Simulation summary

r2SCAN predicts that tetragonal Sr$_2$Pt$_4$SnAs$_3$ (P-4m2) has a spectral width of the indefinite-permittivity range of 0.00 eV and an average imaginary part of the interband relative permittivity (800–2500 nm) of 28.
r2SCAN gives tetragonal Ca$_5$CuGa$_4$ (P4/mmm) a spectral width of the indefinite-permittivity range of 0.00 eV and an average imaginary part of the interband relative permittivity (800–2500 nm) of 22.
r2SCAN predicts that monoclinic Mg$_3$RhBi (Pm) has a spectral width of the indefinite-permittivity range of 0.00 eV and an average imaginary part of the interband relative permittivity (800–2500 nm) of 37.
r2SCAN+rVV10 predicts that Y6Te3Se2S (C2/m) has a spectral width of the indefinite-permittivity range of 0.00 eV and an average imaginary part of the interband relative permittivity (800–2500 nm) of 22.